1. Ti$_{2}$WCu$_{4}$Al (P2$_{1}$/m): DFT (PBEsol) bulk modulus 158 GPa
2. La$_{2}$Zr$_{2}$O$_{5}$Te$_{2}$ (I4/mmm): DFT (PBEsol) bulk modulus 79 GPa
3. Pd$_{3}$Te$_{3}$Se (Cm): DFT (PBEsol) bulk modulus 86 GPa
4. Mn$_{3}$Co$_{2}$IrSi$_{6}$ (C2/m): DFT (PBEsol) bulk modulus 247 GPa
5. SrB$_{2}$C$_{2}$ (I4/mcm): GAM bulk modulus 129 GPa
6. Zr$_{5}$VRu$_{4}$ (P4/mmm): SevenNet-0 (machine-learned potential) (remark: not the ground state) bulk modulus 170 GPa
7. Ca$_{6}$AuZn$_{5}$ (Cmmm): PET-OMat-S (machine-learned potential) bulk modulus 33 GPa
8. TiPd$_{8}$ (I4/mmm): MACE-MPA-0 (machine-learned potential) bulk modulus 163 GPa
9. Zr$_{4}$FeAg (P4/mcc): DFT (PBEsol) bulk modulus 110 GPa
10. CaLaAgTe$_{3}$ (Cmcm): MACE-MPA-0 (machine-learned potential) bulk modulus 32 GPa
11. Cs$_{2}$PbSnGeTe$_{4}$ (Cm): SevenNet-l3i5 (machine-learned potential) bulk modulus 16 GPa
12. Ag5Au3O8 (P-1): MACE-MPA-0 (machine-learned potential) bulk modulus 49 GPa
13. Hf$_{2}$WGa$_{2}$ (P4/mbm): SevenNet-l3i5 (machine-learned potential) bulk modulus 164 GPa
14. LaYPdCu (F$\bar{4}$3m): DFT (PBEsol) bulk modulus 78 GPa
15. Ga2STe2 (Cm): PET-OMat-S (machine-learned potential) bulk modulus 21 GPa
16. Ba$_{2}$TiSnO$_{6}$ (P4/mmm): SevenNet-l3i5+D3(BJ) (machine-learned potential) bulk modulus 156 GPa
17. MgCdSSe (P4/mmm): DFT (PBEsol) bulk modulus 75 GPa
18. NaLiB$_{12}$C$_{2}$ (Pm): DFT (PBEsol) bulk modulus 196 GPa
19. V$_{6}$TeSe (Pm$\bar{3}$): WC bulk modulus 186 GPa
20. KNaAsH (P3m1): PET-MAD-S 1.6 (machine-learned potential) bulk modulus 19 GPa
21. HfTiNi2GaBi (Fdd2): SevenNet-l3i5 (machine-learned potential) bulk modulus 116 GPa
22. CsKNa$_{2}$Se$_{2}$ (P2$_{1}$/m): MACE-MPA-0 (machine-learned potential) bulk modulus 20 GPa
23. Ti3NbMn4 (Pmmm): DFT (PBEsol) bulk modulus 209 GPa
24. Cd$_{6}$S$_{5}$O (R3): MACE-MPA-0 (machine-learned potential) bulk modulus 58 GPa
25. In$_{4}$PAsSb$_{2}$ (Amm2): DFT (PBEsol) bulk modulus 50 GPa
26. VPd$_{2}$NiGe$_{2}$ (P$\bar{4}$m2): MACE-MPA-0 (machine-learned potential) (remark: doubtful: the cell is unstable against strain in DFT) bulk modulus 134 GPa
27. MnPtNi$_{4}$ (P2/m): PET-OMat-S (machine-learned potential) bulk modulus 164 GPa
28. Ta$_{10}$Nb$_{2}$Ru$_{3}$ (Cm): MACE-MPA-0 (machine-learned potential) bulk modulus 257 GPa
29. FrAgSnCl$_{2}$F$_{4}$ (C2): HISS bulk modulus 15 GPa
30. InGa2Al2B3P8 (P2): MACE-MPA-0 (machine-learned potential) bulk modulus 85 GPa
31. Hf$_{3}$Ti$_{2}$NbCoSb$_{2}$ (Amm2): DFT (PBEsol) bulk modulus 141 GPa
32. Ca$_{2}$BiSbO$_{6}$ (R$\bar{3}$): MACE-MPA-0+D3(BJ) (machine-learned potential) bulk modulus 127 GPa